DFT results

Crystal & Space group & System & Method & Result \\
\hline
CdZnSSe & R3m & +1% biaxial strain in the (0001) plane & PBEsol+U & elastic strain energy 1.402 meV/atom; average in-plane stress (σxx + σyy)/2 (tensile > 0) 0.981 GPa \\
Pb4Sn2Bi2O13 & Imm2 & - & GGA-PBEsol & electron effective mass 0.46 m₀ \\